DFT results

| compound | space group | case | theory | remark | result |
|---|---|---|---|---|---|
| monoclinic HfO2 | P21/c | S on O's site next to Zr on Hf's site, in its lowest form at each charge | hybrid DFT (HSE06) | not checked against measurements | formation energy change ΔE_form of the defect in charge state 0 for a -1.5% hydrostatic change in cell volume 77 meV; formation energy change ΔE_form of the defect in charge state 0 for a +1.5% hydrostatic change in cell volume -104 meV; E_form(ε_biax = -2%) − E_form(ε_biax = 0), (001) plane, q = 0 619 meV; E_form(ε_biax = +2%) − E_form(ε_biax = 0), (001) plane, q = 0 -560 meV; change in defect formation energy at -1% strain under uniaxial stress along [100], charge state 0 10 meV; change in defect formation energy at +1% strain under uniaxial stress along [100], charge state 0 -19 meV |
| the reaction Ti(N(CH3)2)3(Cp)* → Ti(N(CH3)2)3* + (Cp)* on Si-terminated C54-TiSi2(111) precovered with 17.6 Ti per nm² | - | 1.82 nm² cell | harmonic transition-state theory on optB88-vdW//rev-vdW-DF2 | the same calculation in rev-vdW-DF2 missed its lab check on clean surfaces' barriers; the program warned about an electronic state; may be too fast, as any rise to the separated fragments isn't counted | log10 of the reactive sticking probability at 300 °C 0.0 |
| AlCpI adsorbed on Al/Cu-terminated η2-CuAl(001) (axes b < c < a) | - | - | optB88-vdW//rev-vdW-DF2 | the same calculation in rev-vdW-DF2 missed its lab check; an adsorbate has partly split | formation energy (reference phases: Al(s), CH4(g), HI(g), H2(g)) 3.26 eV |
| amorphous In-Ga oxide (In:Ga = 1:5) | - | O atom (bonded to 4 Ga at 1.94 to 2.15 Å), defect-free, quenched sample 7 | r2SCAN with semicore states | such values missed their lab check; a learned potential made the glass | ¹⁷O quadrupole coupling C_Q (eQV_zz/h) -2.52 MHz |
| near-interfacial V_O defect with one F atom added, a-Al2O3 on a-SiO2 | - | 0.5 Å into the a-Al2O3 from interface 2 | DFT (r2SCAN) | one site in one model; the same calculation in HSE06 missed its lab check | ε(+1/-1) − E_VBM, a-Al2O3 3.79 eV |
| Hf0.5Zr0.5O2:Sr (Pca2₁, 3.12% cation-site substitution, 1.56% of O sites vacant for charge balance) | - | (001) film, -2% biaxial strain, one Zr16Hf15SrO63 SQS | r2SCAN+rVV10 | - | average bond distance of Sr to its bonded neighbors 2.425 Å |
| step CH3OH* → CH3* + OH* on the (111) surface of rhodium precovered with 1.9 (Cp) per nm² | - | 1.57 nm² of surface per periodic cell | harmonic transition-state theory on optB88-vdW//rev-vdW-DF2 | the same calculation in rev-vdW-DF2 missed its lab check on clean surfaces' barriers; a lower path, on which other bonds change too, may exist | decadic logarithm of the forward rate coefficient in s⁻¹ at 200 °C -8.5; decadic logarithm of the forward rate coefficient in s⁻¹ at 300 °C -4.9; decadic logarithm of the forward rate coefficient in s⁻¹ at 400 °C -2.4; base-10 logarithm of the per-site reverse rate constant in s⁻¹ at 300 °C and unit coverages -6.2; log10(s_r) at 300 °C, with s_r the reactive sticking coefficient without blocking by the layer -15.0 |
| Ge_1 on Ru(10-10) | - | - | DFT (PBEsol) | the same calculation in r2SCAN+rVV10 missed its lab check on barriers | surface migration energy by the hopping mechanism, easiest direction 0.492 eV; hopping barrier in the direction with the second-lowest diffusion barrier 1.166 eV |
| bare In2O3(111) (bixbyite, Ia-3) | - | band of the symmetric Mo-O stretch of O bonded to In and Mo (one mode per cell) at the reacting site after the step MoO2Cl2 → MoO2Cl* + Cl*, cell covering 1.8 square nanometres | r2SCAN+rVV10 | not checked against measurements; other bonds also changed, which the equation doesn't show; noisy force constants; the product may have lower forms | integrated IR absorption intensity per cell, polarised along the surface normal 100 km/mol |
| the aqueous cleavage of the Si-Si bond of SiH3-SiH3 (a cluster model of silicon) by HF | - | 2 further explicit waters, etchant at 1 mol/L, associative path | LC-ωPBE-D3(BJ)/SMD//B3LYP-D4 | this method missed its lab check | free energy of the pre-reaction complex with respect to the isolated reactants at 25 °C 28.1 kJ mol⁻¹; Gibbs free energy of the first transition state (Si-F bond formation and 2 H transfers) relative to the separated reactants at 25 °C 122.0 kJ mol⁻¹; relative Gibbs energy of the intermediate adduct (25 °C, separated reactants taken as zero) 116.5 kJ mol⁻¹; free energy of the second transition state (Si–Si bond breaking with hydrogen transfer) with respect to the isolated reactants at 25 °C 124.6 kJ mol⁻¹; free energy of the product complex with respect to the isolated reactants at 25 °C -51.1 kJ mol⁻¹ |
| shorted PbZr0.5Ti0.5O3-based FeCAP (P4mm phase, (001) orientation) with Au(001) electrodes | - | 16 cation planes thick, ending in (Zr,Ti)O2 below and PbO above, ordered alloy, fcc Au strained to fit the film, abrupt single-domain model, polarized toward the top interface, planes counted from the interface that the polarization points away from | r2SCAN+rVV10 | not checked against measurements | out-of-plane polar cation–anion displacement in cation layer 1 0.31 Å; out-of-plane polar cation–anion displacement in cation layer 2 0.37 Å; out-of-plane polar cation–anion displacement in cation layer 3 0.32 Å; out-of-plane polar cation–anion displacement in cation layer 4 0.42 Å; out-of-plane polar cation–anion displacement in cation layer 5 0.32 Å; out-of-plane polar cation–anion displacement in cation layer 6 0.42 Å |
| amorphous 1:1:4 indium-gallium-zinc oxide | - | O atom (bonded to 1 In, 2 Ga and 1 Zn; 3.44 Å from the defect) at interstitial H (charge +1; as a hydroxyl; nearest metals Zn at 2.4 Å, Ga at 2.4 Å, Zn at 2.6 Å, In at 2.7 Å and Ga at 2.8 Å) | DFT (r2SCAN) | such values missed their lab check; a learned potential made the glass; includes a lasting rearrangement of the glass | ¹⁷O quadrupole coupling C_Q (eQV_zz/h) 2.02 MHz; EFG asymmetry parameter η 0.80 |
| SiO2/GaN(1-100) interface with a nearby oxygen vacancy | - | 0.7 Å into the amorphous SiO2 from interface 1, total charge 0, reaction: the O vacancy + H2 → 2 H on its cations | DFT (r2SCAN) | one path at one site in one model; an end point may not be fully relaxed; more than one step, with one saddle converged; not checked against measurements | activation energy of the forward reaction 1.68 eV |
| hexagonal lanthanum oxide | - | F substituting for O, 6-coordinate O site, mean O–La bond length 2.73 Å, spin-only moments 1 μB (charge 0) and 0 μB (charge -1), charge -1 in a higher-lying local minimum | DD-r2SCAN | from an extrapolated curve; such values missed their lab check | reorganisation energy λ for q = -1, starting at the q = 0 equilibrium geometry 0.61 eV; HR factor, q = -1, starting at the q = 0 geometry 18 |
| Ni(CH2CHCH2)2 adsorbed on Ni-terminated δ-Ni2Si(100) (axes b < a < c) precovered with 13.4 Si per nm² | - | 1.05 nm² cell | rev-vdW-DF2 | this method missed its lab check on clean surfaces; the surface itself rearranges; the clean surface was searched harder than the layer; it binds differently on the clean surface | ΔE_ads relative to the clean surface (positive = weaker adsorption) 0.12 eV |
| hydroxylated anatase TiO2(001) at a terminal OH coverage of 4.7 nm⁻² | - | Mo atom (bonded to O and 4 Cl, and to O of the surface) of intact adsorbed MoOCl4, surface coverage 0.78 nm⁻² | r2SCAN+rVV10 | the real surface's full reconstruction is left out | interatomic distance between bonded Mo and O atoms 1.65 Å; min. Mo-Cl bond distance 2.30 Å; maximum bond distance r_max(Mo–Cl) 2.34 Å; Mo–O(surf) bond length 2.35 Å; z − z(top heavy atom of the adsorbate-free surface) 2.4 Å |
| amorphous 3:1:1 indium-gallium-zinc oxide | - | O atom (bonded to 3 In and 1 Zn at 1.89 to 2.32 Å), quenched structure 6, no defects | r2SCAN with semicore states | such values missed their lab check; a learned potential made the glass | ¹⁷O quadrupole coupling C_Q (eQV_zz/h) 1.77 MHz |
| amorphous In-Ga-Zn oxide (In:Ga:Zn = 3:2:1) | - | O atom (neighbours Zn at 1.95 Å (which has 5 O), In at 2.15 Å (5 O), In at 2.17 Å (5 O), In at 2.22 Å (6 O)), defect-free, quenched sample 8, 1 eV broadening, energy scale calibrated to ZnO's measured peak | r2SCAN with half a core hole | such values missed their lab check; a learned potential made the glass | leading-edge position of the O K-edge XAS at σ_abs = 0.25 Mb 531.98 eV; E_centroid (O K-edge XAS, 528–548 eV) 538.50 eV; 1st peak energy in O K-XANES (of 3 peaks) 534.1 eV; E_peak (O K-edge XAS, 2nd of 3 peaks) 536.9 eV; O K-edge XANES peak position (peak 3 of 3) 539.0 eV |
| α-quartz silica | - | S substituting for O next to S substituting for O, charge +1, spin 1/2, about C2 symmetry, nucleus: Si with 3 O at 1.59 to 1.60 Å and 1 S at 2.15 Å, 2.15 Å from the atom with the most spin, mean of 2 alike | DD-PBE0 on HSE06 geometries | - | Voronoi spin population of the atom 0.013 electrons |
| reaction RuCl2(CO)3* + Al* → RuCl(CO)3* + AlCl* on Al-terminated RuAl(100) precovered with 14.9 Al per nm² | - | 1.61 nm² of surface per periodic cell | RPBE//rev-vdW-DF2 | the surface itself rearranges; it may split as it lands; the layer is metastable; no saddle was found on the path | energy barrier of the proposed pathway from the isolated adsorbed reactants 0.34 eV |
| wurtzite gallium nitride | P6_3mc, no. 186 | Be substituting for Ga next to Sc substituting for Ga, charge -1, atom: Be with 4 N at 1.79 to 1.88 Å, part of the defect | DFT (r2SCAN) | - | QTAIM atomic charge of Be in the ground state 1.71 e |
| non-crystalline In-Zn oxide of metal composition In:Zn = 1:2 | - | Zn atom (bonded to 4 O; 2.50 Å from the defect) at interstitial H (charge -1; as a hydroxyl; nearest metals Zn at 2.5 Å, Zn at 2.5 Å, In at 2.7 Å, In at 2.9 Å and Zn at 3.0 Å) | LAK on r2SCAN geometries | such values missed their lab check; a learned potential made the glass; it may ionize in a larger cell; metals trap two of the electrons, and in HSE06 such forms are almost never as stable as charge +1; includes a lasting rearrangement of the glass | C_Q (e²qQ/h) of ⁶⁷Zn 18.1 MHz |
| two-dimensional SnTe monolayer with the SnS-type lattice | - | at +2% strain along the zigzag axis with the other axis held, in a form with no polar shift, on the polar form's lattice | HSE06 on r2SCAN+rVV10 geometries | not checked against measurements | relative energy (polar phase set to zero) 22.63 meV per 4-atom cell |
| dissociation of adsorbed CH2N into adsorbed HCN and H on the N-covered, Si-terminated Mo3Si(110) surface (11.8 N nm⁻²) | - | 1.35 nm² of surface per periodic cell | RPBE//rev-vdW-DF2 | not checked against measurements; the surface itself rearranges; the layer rearranges into a higher form than its reference, and a lower one may exist; the layer has a lower arrangement that the search missed; may include a further rebuilding of the surface | reaction energy with each species adsorbed separately 0.21 eV |
| non-crystalline Ga-Zn oxide of metal composition Ga:Zn = 2:1 | - | O atom (bonded to 2 Ga and 1 Zn at 1.83 to 2.05 Å), quenched structure 8, no defects | r2SCAN with semicore states | such values missed their lab check; a learned potential made the glass; the sign means little, as η is near 1 | ¹⁷O quadrupole coupling C_Q (eQV_zz/h) 4.76 MHz |
| θ-alumina | C2/m, no. 12 | Si substituting for Al next to a vacant O site, charge 0, spin 1/2, on the Al site with 4 O at a mean 1.77 Å and the O site with 3 Al at a mean 1.79 Å, about C1 symmetry, nucleus: O with 3 Al at 1.75 to 1.88 Å, 1.87 Å from the atom with the most spin | r2SCAN on HSE06 geometries | in a test radical the isotropic part was over 25% off the all-electron value | isotropic ¹⁷O hyperfine constant A_iso -47.7 MHz; A_dip(¹⁷O) (A∥ = A_iso + 2A_dip) -6.93 MHz |
| hafnium disilicide (HfSi2) | Cmcm, no. 63 | C49-type, c < a < b, shear on the (100) plane in the [001] direction, all other stresses relaxed | DFT (PBEsol) | the same calculation in r2SCAN missed its lab check; in r2SCAN an instability sets in before the peak | τ_ideal (true shear stress, first peak) 18.6 GPa |
| 3C-silicon carbide | - | Mg substituting for Si, 3C polytype, charge -1, spin 1/2, about C3v symmetry, nucleus: C with 4 Si at 1.88 to 1.89 Å, 2.89 Å from the atom with the most spin, mean of 3 alike | hybrid DFT (HSE06) | - | smallest-magnitude principal value of the ¹³C hyperfine tensor 8.07 MHz; intermediate-magnitude principal value of the ¹³C hyperfine tensor 8.32 MHz; largest-magnitude principal value of the ¹³C hyperfine tensor 25.3 MHz; core spin-polarisation contribution to the ¹³C Fermi contact term -6.07 MHz |
| clean Si(100)-p(2×2) with buckled dimers | - | C atom (bonded to 3 H and C; one of 4 alike) of intact adsorbed SiH2(NEt2)2, surface coverage 0.42 nm⁻² | HSE06 ΔSCF on r2SCAN+rVV10 geometries | not checked against measurements; partly dissociated, with a bond stretched by over 18%; at best metastable, as a reacted form is lower | carbon 1s binding-energy shift relative to gas-phase SiH2[N(C2H5)2]2 C bonded to 3 H and C -0.14 eV |
| single-layer α-In2Se3-structured Ga2Se2Te with atomic planes Se/Ga/Te/Ga/Se from the bottom up | - | relaxed from polar initial positions, fourfold metal on the lower side, sixfold on the upper | PBEsol with spin-orbit coupling | not checked against measurements; rough, as the gap is nearly or fully closed; the polar form is unstable; another form is lower than the polar one; a negative gap means that bands overlap | calculated band-gap energy -0.13 eV |
| [Fe(C7H5O2)(H2O)5]²⁺(aq) | - | octahedral, sextet, ligand bound by 1 carboxyl O; ligand, in any protonation state: benzoate | B3LYP-D4/C-PCM with no outer waters | - | Fe–O_carboxyl bond distance 1.893 Å; shortest Fe–O(aqua) bond length 2.049 Å; d_max(Fe–OH2) 2.090 Å |
| TiRu | Pm-3m, no. 221 | Nb dissolved, element-rich limits at μ_i = μ_i(pure element) or where a vacancy formation energy reaches zero, other compounds neglected | PBEsol on r2SCAN geometries | the same calculation in r2SCAN missed its lab check | activation energy for Ti-vacancy-mediated diffusion at equilibrium under Ru-rich conditions, referenced to the most stable site 5.04 eV; Ti-rich equilibrium activation enthalpy of diffusion via V_Ti, with its most stable site as the zero of energy 7.52 eV |